Compound	Functional	Remark	Reaction enthalpy at 298 K [kJ/mol]
ligand redistribution TiHF₃(g) + AlH₃(g) → TiH₂F₂(g) + AlH₂F(g)	PW6B95-D3(BJ)//ωB97X-D3(BJ)	not checked against measurements	29.0